DFT results

## CdHgSe2 (Cm), +1.5% biaxial strain in the (001) plane
HSE06 hybrid DFT results
computed E_gap: 0.59 eV

## BaCu₂Si₂N (No. 69)
HSE06 hybrid DFT results
computed E_gap: 0.00 eV

## Rb₂LiIrBr₆ (No. 164)
DD-RSH-CAM results
computed E_gap: 4.97 eV

## Eu2Fe4AsP3 (Amm2)
HSEsol results
computed E_gap: 0.00 eV

## Tl₄H₂SeSBr₂ (No. 6)
evGW0@PBEsol results
computed E_gap: 2.70 eV

## BaBi2O4 (Cmcm)
evGW0@PBEsol results
computed E_gap: 1.64 eV

## Y₂CuPt (No. 225)
DFT (PBEsol) results
computed E_gap: 0.00 eV

## Ti4Ni4In2BiSb (I-4), -0.5% biaxial strain in the (001) plane
HSE06 hybrid DFT results
computed E_gap: 0.56 eV

## InGa₂Al₃As₄BiSb (No. 8)
HSE06 hybrid DFT results
computed E_gap: 0.51 eV

## In₂Al₂NSb₃ (No. 160)
LAK results
computed E_gap: 0.00 eV

## TlNbOBr4 (C2)
HSE06 hybrid DFT results
computed E_gap: 1.78 eV

## Zn₅OSe₄ (No. 119)
HSE06 hybrid DFT results
computed E_gap: 1.96 eV